reidite (ZrSiO4) in I4_1/a | DFT (r2SCAN) | reciprocal of the direction-averaged inverse hole effective mass 1.571 m₀
Ni3Pd3Fe2 in Pm, +0.75% biaxial strain in the (001) plane | EAM (force field) | energy difference ΔE with respect to the unstrained lattice 1.140 meV/atom | average in-plane stress (tensile positive) 1.882 GPa